Task: estimate the r2SCAN meta-GGA result for monoclinic Ag2Sb in #12.
Answer: imaginary part of the dielectric constant due to interband transitions at 0.5 eV 73, imaginary part of the dielectric constant due to interband transitions at 0.75 eV 42, imaginary part of the dielectric constant due to interband transitions at 1 eV 23, imaginary part of the dielectric constant due to interband transitions at 1.25 eV 19, imaginary part of the dielectric constant due to interband transitions at 1.5 eV 23 and imaginary part of the dielectric constant due to interband transitions at 2 eV 18

Q: What does r2SCAN+rVV10 give for trigonal K2PbSnSb2 in #156?
A: The formation energy is -0.33 eV/atom.

Task: estimate the r2SCAN meta-GGA result for orthorhombic ScZnGa6 in #65.
Answer: V/N 17.5 Å3/atom

Task: estimate the r2SCAN meta-GGA result for tetragonal RbAs4F13 in #82.
Answer: mean atoms-in-molecules (AIM) basin volume for Rb 26.8 Å3, mean atoms-in-molecules (AIM) basin volume for As 14.8 Å3 and mean atoms-in-molecules (AIM) basin volume for F 15.3 Å3

Q: What does r2SCAN meta-GGA give for La3Ni7Pd2 in R-3m?
A: The formation energy is -0.35 eV/atom.

Q: What does r2SCAN+U give for triclinic Li5Fe3O2F10 in #1?
A: The magnetization is 0.29 T.

Q: What does r2SCAN+rVV10 give for RbLiNpSe3 in Cmcm?
A: The effective mass of holes in the a direction is 1.2 mₑ and the m_h* along c is 3.1 mₑ.

Q: What does r2SCAN+rVV10 give for triclinic NaBiH2F8 in #2?
A: The density-of-states mass of conduction electrons is 1.5 mₑ, the effective density of states at the conduction band edge at 300 K is 4.5e+19 per cm³, the m_h is 10 mₑ, the DOS effective mass m*_DOS (holes) is 17 mₑ, the valence band effective density of states N_v at 300 K is 1.7e+21 per cm³ and the energy separation ΔE to the next valence band is 0.00 eV.

Task: estimate the r2SCAN meta-GGA result for hexagonal La2PtCuGe2 in #187.
Answer: imaginary part of the dielectric constant due to interband transitions at 3 eV 10 and imaginary part of the dielectric constant due to interband transitions at 5 eV 7.8

Task: estimate the r2SCAN meta-GGA result for orthorhombic Pd2Au in #71.
Answer: R(450 nm) 58 %, R(550 nm) 64 %, R(633 nm) 67 % and R(650 nm) 67 %

Q: What does r2SCAN meta-GGA give for monoclinic AgZnGaS3 in #8?
A: The r²SCAN bandgap excluding SOC is 1.27 eV.

Q: What does r2SCAN meta-GGA give for tetragonal Mg4Ag4Zn3 in #139?
A: The distance between the nearest silver and zinc atoms is 2.74 Å, the distance between the nearest magnesium and silver atoms is 2.79 Å and the distance between the nearest magnesium and zinc atoms is 2.84 Å.